First-principles data

the gas-phase reaction Zn(CH2SiMe3)Cl → ZnCl + CH2SiMe3 / a collision-limit estimate on ωB97M-V//PBE0-D3(BJ) (remark: not checked against measurements) / log10 of an upper bound on the high-pressure rate constant in s⁻¹ (200 °C): -15.8 / log10 of an upper bound on the high-pressure rate constant in s⁻¹ (300 °C): -9.7 / log10 of an upper bound on the high-pressure rate constant in s⁻¹ (400 °C): -5.4
gas-phase reaction [MgMe2]2 → 2 MgMe2 / a collision-limit estimate on CCSD(T)//PBE0-D3(BJ) (remark: not checked against measurements) / log10 of an upper bound on the high-pressure rate constant in s⁻¹ (200 °C): 4.6 / log10 of an upper bound on the high-pressure rate constant in s⁻¹ (300 °C): 6.7 / log10 of an upper bound on the high-pressure rate constant in s⁻¹ (400 °C): 8.1
gas-phase reaction CoCp(CO)(N2) → CoCp(CO) + N2 / a collision-limit estimate on PBE0-D3(BJ) (remark: not checked against measurements; a ground state's spin is unsure; at the collision or kT/h limit) / log10 of an upper bound on the high-pressure rate constant in s⁻¹ (200 °C): 13.0 / log10 of an upper bound on the high-pressure rate constant in s⁻¹ (300 °C): 13.1 / log10 of an upper bound on the high-pressure rate constant in s⁻¹ (400 °C): 13.1
gas-phase reaction Zn(NMe2)(OiPr) → Zn(OiPr) + NMe2 / a collision-limit estimate on ωB97M(2)//PBE0-D3(BJ) (remark: not checked against measurements) / log10 of an upper bound on the high-pressure rate constant in s⁻¹ (200 °C): -13.0 / log10 of an upper bound on the high-pressure rate constant in s⁻¹ (300 °C): -7.4 / log10 of an upper bound on the high-pressure rate constant in s⁻¹ (400 °C): -3.5
gas-phase reaction CoCp(vtms)(CO) → CoCp(CO) + SiMe3(vinyl), vtms: vinyltrimethylsilane / a collision-limit estimate on ωB97M(2)//PBE0-D3(BJ) (remark: not checked against measurements; far from the other functionals) / log10 of an upper bound on the high-pressure rate constant in s⁻¹ (200 °C): -8.3 / log10 of an upper bound on the high-pressure rate constant in s⁻¹ (300 °C): -3.2 / log10 of an upper bound on the high-pressure rate constant in s⁻¹ (400 °C): 0.4
gas-phase reaction GaCl2(NMe2) → GaCl2 + NMe2 / a collision-limit estimate on CCSD(T)//PBE0-D3(BJ) (remark: not checked against measurements) / log10 of an upper bound on the high-pressure rate constant in s⁻¹ (200 °C): -16.0 / log10 of an upper bound on the high-pressure rate constant in s⁻¹ (300 °C): -9.8 / log10 of an upper bound on the high-pressure rate constant in s⁻¹ (400 °C): -5.5
the gas-phase reaction InMeF2 → InMeF + F / a collision-limit estimate on ωB97M-V//PBE0-D3(BJ) (remark: not checked against measurements) / log10 of an upper bound on the high-pressure rate constant in s⁻¹ (200 °C): -33.8 / log10 of an upper bound on the high-pressure rate constant in s⁻¹ (300 °C): -24.8 / log10 of an upper bound on the high-pressure rate constant in s⁻¹ (400 °C): -18.5